Q: What does DFT-r2SCAN give for Pd13S2 (space group P-1) (remark: metallic, and in good metals electrons carry most of the heat)?
A: The bulk/shear modulus ratio is 6.53, the compressional wave velocity is 4.14 km s⁻¹, the speed of sound (transverse waves) is 1.48 km s⁻¹, the mean sound velocity v_m is 1.68 km s⁻¹, the θ_D is 201 K and the amorphous limit of the lattice thermal conductivity is 0.64 W/m·K.

Task: estimate the DFT-r2SCAN result for Ba3NiC4 (space group C2/m) (remark: metallic, and in good metals electrons carry most of the heat).
Answer: bulk/shear modulus ratio 2.61, compressional wave velocity 3.67 km s⁻¹, speed of sound (transverse waves) 1.85 km s⁻¹, mean sound velocity v_m 2.07 km s⁻¹, θ_D 223 K and amorphous limit of the lattice thermal conductivity 0.54 W/m·K

Q: What does DFT-r2SCAN give for Nb3Mn2Co7 (space group R-3m) (remark: metallic, and in good metals electrons carry most of the heat)?
A: The bulk/shear modulus ratio is 2.09, the compressional wave velocity is 5.50 km s⁻¹, the speed of sound (transverse waves) is 2.97 km s⁻¹, the mean sound velocity v_m is 3.32 km s⁻¹, the θ_D is 420 K and the amorphous limit of the lattice thermal conductivity is 1.2 W/m·K.

Task: estimate the DFT-r2SCAN result for LaMgSn6 (space group P4/mmm) (remark: metallic, and in good metals electrons carry most of the heat).
Answer: bulk/shear modulus ratio 2.67, compressional wave velocity 3.50 km s⁻¹, speed of sound (transverse waves) 1.75 km s⁻¹, mean sound velocity v_m 1.96 km s⁻¹, θ_D 196 K and amorphous limit of the lattice thermal conductivity 0.44 W/m·K

Task: estimate the DFT-r2SCAN result for Y3Au2Al4 (space group C2/m) (remark: metallic, and in good metals electrons carry most of the heat).
Answer: bulk/shear modulus ratio 1.55, compressional wave velocity 4.96 km s⁻¹, speed of sound (transverse waves) 2.92 km s⁻¹, mean sound velocity v_m 3.23 km s⁻¹, θ_D 348 K and amorphous limit of the lattice thermal conductivity 0.78 W/m·K

Q: What does DFT-r2SCAN give for BaCu3Zn2 (space group Cmcm) (remark: metallic, and in good metals electrons carry most of the heat)?
A: The bulk/shear modulus ratio is 2.56, the compressional wave velocity is 3.81 km s⁻¹, the speed of sound (transverse waves) is 1.93 km s⁻¹, the mean sound velocity v_m is 2.17 km s⁻¹, the θ_D is 245 K and the amorphous limit of the lattice thermal conductivity is 0.62 W/m·K.

Task: estimate the r²SCAN+rVV10 result for C5H6O4Zn (space group P2/c).
Answer: bulk/shear modulus ratio 2.28, compressional wave velocity 3.79 km s⁻¹, speed of sound (transverse waves) 2.00 km s⁻¹, mean sound velocity v_m 2.23 km s⁻¹, θ_D 318 K and amorphous limit of the lattice thermal conductivity 0.99 W/m·K

Q: What does DFT-r2SCAN give for Sc4AuC2Bi (space group P-6m2) (remark: metallic, and in good metals electrons carry most of the heat)?
A: The bulk/shear modulus ratio is 1.96, the compressional wave velocity is 4.93 km s⁻¹, the speed of sound (transverse waves) is 2.72 km s⁻¹, the mean sound velocity v_m is 3.03 km s⁻¹, the θ_D is 345 K and the amorphous limit of the lattice thermal conductivity is 0.85 W/m·K.

Q: What does DFT-r2SCAN give for Zr3Rh2Ga4 (space group P-6) (remark: metallic, and in good metals electrons carry most of the heat)?
A: The bulk/shear modulus ratio is 2.77, the compressional wave velocity is 5.15 km s⁻¹, the speed of sound (transverse waves) is 2.55 km s⁻¹, the mean sound velocity v_m is 2.86 km s⁻¹, the θ_D is 330 K and the amorphous limit of the lattice thermal conductivity is 0.86 W/m·K.

Task: estimate the DFT-r2SCAN result for BaCu9Sn4 (space group I4/mcm) (remark: metallic, and in good metals electrons carry most of the heat).
Answer: bulk/shear modulus ratio 1.78, compressional wave velocity 4.56 km s⁻¹, speed of sound (transverse waves) 2.59 km s⁻¹, mean sound velocity v_m 2.88 km s⁻¹, θ_D 334 K and amorphous limit of the lattice thermal conductivity 0.83 W/m·K

Q: What does DFT-r2SCAN give for AgRuO4 (space group I-4)?
A: The bulk/shear modulus ratio is 1.91, the compressional wave velocity is 2.27 km s⁻¹, the speed of sound (transverse waves) is 1.26 km s⁻¹, the mean sound velocity v_m is 1.40 km s⁻¹, the θ_D is 165 K and the amorphous limit of the lattice thermal conductivity is 0.42 W/m·K.

Task: estimate the DFT-r2SCAN result for LaYGa4 (space group P6/mmm) (remark: metallic, and in good metals electrons carry most of the heat).
Answer: bulk/shear modulus ratio 1.28, compressional wave velocity 5.02 km s⁻¹, speed of sound (transverse waves) 3.10 km s⁻¹, mean sound velocity v_m 3.42 km s⁻¹, θ_D 362 K and amorphous limit of the lattice thermal conductivity 0.79 W/m·K

Q: What does DFT-r2SCAN give for Mg2Cu6Ga5 (space group Pm-3) (remark: metallic, and in good metals electrons carry most of the heat)?
A: The bulk/shear modulus ratio is 2.02, the compressional wave velocity is 5.06 km s⁻¹, the speed of sound (transverse waves) is 2.76 km s⁻¹, the mean sound velocity v_m is 3.08 km s⁻¹, the θ_D is 379 K and the amorphous limit of the lattice thermal conductivity is 1.0 W/m·K.

Task: estimate the DFT-r2SCAN result for X2-Sc2SiO5.
Answer: bulk/shear modulus ratio 1.93, compressional wave velocity 8.05 km s⁻¹, speed of sound (transverse waves) 4.45 km s⁻¹, mean sound velocity v_m 4.96 km s⁻¹, θ_D 650 K and amorphous limit of the lattice thermal conductivity 1.8 W/m·K

Q: What does r²SCAN+rVV10 give for ordered W0.75Mo0.25Se1.5S0.5 (space group P3m1)?
A: The bulk/shear modulus ratio is 1.39, the compressional wave velocity is 3.58 km s⁻¹, the speed of sound (transverse waves) is 2.17 km s⁻¹, the mean sound velocity v_m is 2.40 km s⁻¹, the θ_D is 263 K and the amorphous limit of the lattice thermal conductivity is 0.60 W/m·K.

Q: What does DFT-r2SCAN give for SnF4 (space group I41/amd)?
A: The bulk/shear modulus ratio is 1.87, the compressional wave velocity is 5.07 km s⁻¹, the speed of sound (transverse waves) is 2.83 km s⁻¹, the mean sound velocity v_m is 3.15 km s⁻¹, the θ_D is 412 K and the amorphous limit of the lattice thermal conductivity is 1.2 W/m·K.

Task: estimate the DFT-r2SCAN result for LaTaN2 (space group Pnma) (remark: metallic, and in good metals electrons carry most of the heat).
Answer: bulk/shear modulus ratio 1.73, compressional wave velocity 5.99 km s⁻¹, speed of sound (transverse waves) 3.42 km s⁻¹, mean sound velocity v_m 3.80 km s⁻¹, θ_D 469 K and amorphous limit of the lattice thermal conductivity 1.2 W/m·K

Q: What does r²SCAN+rVV10 give for BaAu2As4 (space group Fddd)?
A: The bulk/shear modulus ratio is 3.31, the compressional wave velocity is 2.82 km s⁻¹, the speed of sound (transverse waves) is 1.31 km s⁻¹, the mean sound velocity v_m is 1.48 km s⁻¹, the θ_D is 150 K and the amorphous limit of the lattice thermal conductivity is 0.35 W/m·K.

Q: What does DFT-r2SCAN give for VCoNiPt (space group Pmmm) (remark: metallic, and in good metals electrons carry most of the heat)?
A: The bulk/shear modulus ratio is 1.70, the compressional wave velocity is 5.52 km s⁻¹, the speed of sound (transverse waves) is 3.17 km s⁻¹, the mean sound velocity v_m is 3.52 km s⁻¹, the θ_D is 453 K and the amorphous limit of the lattice thermal conductivity is 1.2 W/m·K.

Q: What does DFT-r2SCAN give for VZn5 (space group Cmmm) (remark: metallic, and in good metals electrons carry most of the heat)?
A: The bulk/shear modulus ratio is 1.86, the compressional wave velocity is 4.80 km s⁻¹, the speed of sound (transverse waves) is 2.69 km s⁻¹, the mean sound velocity v_m is 2.99 km s⁻¹, the θ_D is 369 K and the amorphous limit of the lattice thermal conductivity is 0.97 W/m·K.

Task: estimate the DFT-r2SCAN result for La4Ni3Ag (space group Pmm2) (remark: metallic, and in good metals electrons carry most of the heat).
Answer: bulk/shear modulus ratio 3.99, compressional wave velocity 3.17 km s⁻¹, speed of sound (transverse waves) 1.38 km s⁻¹, mean sound velocity v_m 1.55 km s⁻¹, θ_D 160 K and amorphous limit of the lattice thermal conductivity 0.39 W/m·K

Task: estimate the DFT-r2SCAN result for Th5Sn3 (space group P6_3/mcm) (remark: metallic, and in good metals electrons carry most of the heat).
Answer: bulk/shear modulus ratio 2.00, compressional wave velocity 3.55 km s⁻¹, speed of sound (transverse waves) 1.95 km s⁻¹, mean sound velocity v_m 2.17 km s⁻¹, θ_D 205 K and amorphous limit of the lattice thermal conductivity 0.42 W/m·K

Q: What does DFT-r2SCAN give for YMg3Zn8 (space group R3m) (remark: metallic, and in good metals electrons carry most of the heat)?
A: The bulk/shear modulus ratio is 1.81, the compressional wave velocity is 4.80 km s⁻¹, the speed of sound (transverse waves) is 2.71 km s⁻¹, the mean sound velocity v_m is 3.01 km s⁻¹, the θ_D is 350 K and the amorphous limit of the lattice thermal conductivity is 0.86 W/m·K.

Q: What does DFT-r2SCAN give for V2PdC (space group R-3m) (remark: metallic, and in good metals electrons carry most of the heat)?
A: The bulk/shear modulus ratio is 2.14, the compressional wave velocity is 6.76 km s⁻¹, the speed of sound (transverse waves) is 3.63 km s⁻¹, the mean sound velocity v_m is 4.05 km s⁻¹, the θ_D is 531 K and the amorphous limit of the lattice thermal conductivity is 1.5 W/m·K.